When In2AlGaN3As [Cm] is calculated with PET-OMat-S (machine-learned potential), the lowest zone-center optical phonon frequency (negative if imaginary) is 62.12 cm-1.

When SiGe [P2_1/m] (under biaxial strain of -2% in the (001) plane) is calculated with DFT (PBEsol), the lowest zone-center optical phonon frequency (negative if imaginary) is 75.86 cm-1.

When Sr2ZrSnO6 [I4/m] is calculated with rigid-ion Morse (force field), the lowest zone-center optical phonon frequency (negative if imaginary) is -45.35 cm-1.

When CuPt-ordered InGaAs2 [R3m] is calculated with DFT (PBE), the lowest zone-center optical phonon frequency (negative if imaginary) is 49.71 cm-1.